Computed values

Task: estimate the HSE06 result for the (001) surface of Ni₂Cu (I4₁/amd, tetragonal) (20.9 Å film) (remark: doubtful).
Answer: E_vac − EF 4.10 eV